rhombohedral Ca3SiO5 (R3m, no. 160) was studied in r2SCAN meta-GGA, where its lowest optical phonon at the zone centre (negative if imaginary) equals 68.11 cm⁻¹.
SnSi3 (Pmmn) (-2.25% biaxial strain in the (010) plane) was studied in HSE06 hybrid DFT, where its lowest optical phonon at the zone centre (negative if imaginary) equals 74.74 cm⁻¹.
Co2Zn2Ge (P-3m1) (-1.6% uniaxial strain along [11-20]) was studied in MACE-MPA-0 (machine-learned potential), where its lowest optical phonon at the zone centre (negative if imaginary) equals 115.4 cm⁻¹.
Within HSE06 hybrid DFT, AlB2-type CrB2 (P6/mmm, no. 191) (+1.5% shear strain between [1-100] and [11-20]) is found to have a lowest optical phonon at the zone centre (negative if imaginary) of 424.6 cm⁻¹.
Within GGA-PBEsol, LaHfNbO6 (P-31c, no. 163) (+1% biaxial strain in the (0001) plane, other dimensions held) is found to have a lowest optical phonon at the zone centre (negative if imaginary) of 65.05 cm⁻¹, a mean electronic relative permittivity of 4.716, a long-wavelength refractive index (mean over directions) of 2.172 and a birefringence (extraordinary less ordinary index) of -0.213.
Within AM05, beta-CoAl (+3% biaxial strain in the (111) plane, other dimensions held) is found to have a lowest optical phonon at the zone centre (negative if imaginary) of 297.3 cm⁻¹.
Kr (P6_3/mmc, no. 194) (at 2 GPa) was studied in DFT-LDA, where its lowest optical phonon at the zone centre (negative if imaginary) equals 45.05 cm⁻¹.
Within GGA-PBEsol, BaIr2Cu (R3m, no. 160) is found to have a lowest optical phonon at the zone centre (negative if imaginary) of 49.09 cm⁻¹.
PdNi2In (P4/mmm, no. 123) was studied in HSE03 (remark: doubtful: it relaxed to a cell whose proportions differ from the given one's by over 8%), where its lowest optical phonon at the zone centre (negative if imaginary) equals 106.0 cm⁻¹.
Within r2SCAN meta-GGA, Cd4SSe3 (Pmn21) (at 3 GPa) is found to have a lowest optical phonon at the zone centre (negative if imaginary) of 27.49 cm⁻¹.
Within PET-MAD-S 1.6 (machine-learned potential), Fr5CuO2Te (P4/mmm, no. 123) (-3% biaxial strain in the (110) plane, other dimensions held) is found to have a lowest optical phonon at the zone centre (negative if imaginary) of 16.24 cm⁻¹.
Hf4PdAl (I422, no. 97) was studied in PET-OMat-S (machine-learned potential), where its lowest optical phonon at the zone centre (negative if imaginary) equals 64.31 cm⁻¹.
Within r2SCAN meta-GGA, HfZr2SiC4 (P3m1, no. 156) (-1.5% biaxial strain in the (11-20) plane) is found to have a lowest optical phonon at the zone centre (negative if imaginary) of 48.76 cm⁻¹.
Cd5Hg2S6Se (Imm2, no. 44) (+2% uniaxial strain along [100]) was studied in GGA-PBEsol, where its lowest optical phonon at the zone centre (negative if imaginary) equals 21.91 cm⁻¹.
NbPd2 (Immm, no. 71) (-3% biaxial strain in the (100) plane, other dimensions held) was studied in HSE06 hybrid DFT, where its lowest optical phonon at the zone centre (negative if imaginary) equals 157.5 cm⁻¹.
WPt2 (Immm, no. 71) (at 8 GPa) was studied in HSE06 hybrid DFT, where its lowest optical phonon at the zone centre (negative if imaginary) equals 119.9 cm⁻¹.
Within HISS+SOC, Cs2SrF4 (I4/mmm, no. 139) is found to have a lowest optical phonon at the zone centre (negative if imaginary) of 17.23 cm⁻¹.
SrCaY2Au4Zn4 (C2/m, no. 12) (-1.2% biaxial strain in the (001) plane) was studied in r2SCAN meta-GGA, where its lowest optical phonon at the zone centre (negative if imaginary) equals 45.82 cm⁻¹.
BaSrZnSb2 (Cmc2_1, no. 36) was studied in GGA-PBEsol, where its lowest optical phonon at the zone centre (negative if imaginary) equals 51.38 cm⁻¹, its mean lattice thermal conductivity at 300 K equals 1.414 W/(m K) and its mean lattice thermal conductivity at 300 K with a single isotope of each element equals 1.419 W/(m K).
Within r2SCAN meta-GGA, PdTe (R3m, no. 160) is found to have a lowest optical phonon at the zone centre (negative if imaginary) of 79.77 cm⁻¹.
Within r2SCAN meta-GGA, FrOsF6 (R-3m, no. 166) is found to have a lowest optical phonon at the zone centre (negative if imaginary) of -36.46 cm⁻¹.
Within GGA-PBEsol, TaVAl2 (P4/mmm) is found to have a lowest optical phonon at the zone centre (negative if imaginary) of 123.4 cm⁻¹.
Mo2IrRh (Cmmm, no. 65) was studied in GGA-PBEsol, where its lowest optical phonon at the zone centre (negative if imaginary) equals 114.6 cm⁻¹, its electron-phonon coupling constant λ equals 0.344 and its electrons' mean free path at 300 K equals 13.26 nm.
Within GGA-PBEsol, MoNiAl2 (Fm-3m, no. 225) (+2% biaxial strain in the (001) plane) is found to have a lowest optical phonon at the zone centre (negative if imaginary) of 168.8 cm⁻¹, a resistivity from phonons at 300 K (in the basal plane) of 48.05 μΩ cm, a resistivity from phonons at 300 K (along c) of 57.87 μΩ cm, an electron-phonon coupling constant λ of 1.444 and an electrons' mean free path at 300 K of 1.624 nm.